VMo2O6 (space group P42/mnm)
functional: r²SCAN+U+rVV10
cell volume per atom: 10.9 Å³/atom

Ca2RuZn3 (space group R-3m)
functional: DFT (r2SCAN)
cell volume per atom: 18.6 Å³/atom

Mg8Cd16Zn7CoSe32 (space group I-4, tetragonal)
functional: r²SCAN+rVV10
cell volume per atom: 26.1 Å³/atom

Na2TaNiSe4 (space group C2/c, monoclinic)
functional: r²SCAN+rVV10
cell volume per atom: 25.7 Å³/atom

Zn5SeS4 (space group I-4m2)
functional: DFT (r2SCAN)
cell volume per atom: 20.2 Å³/atom

Ag4(SO4)Te (space group P213)
functional: DFT (r2SCAN)
cell volume per atom: 16.7 Å³/atom

ordered Ga0.0625Al1.9375SiTe (space group P2, monoclinic)
functional: HSEsol
cell volume per atom: 25.9 Å³/atom

Al31Si16SbTe16 (space group P2, monoclinic)
functional: HSEsol
cell volume per atom: 26.1 Å³/atom

Pb16Ti7SnO32 (space group Cm, monoclinic)
functional: r²SCANh
cell volume per atom: 17.9 Å³/atom

Mg2ZnSe2S (space group Cmc21)
functional: DFT (r2SCAN)
cell volume per atom: 23.9 Å³/atom

La4Ti5Si4O22 (space group C2/m, monoclinic)
functional: r²SCANh
cell volume per atom: 12.1 Å³/atom

Y4PbS2 (space group Cmcm)
functional: DFT (r2SCAN)
cell volume per atom: 25.3 Å³/atom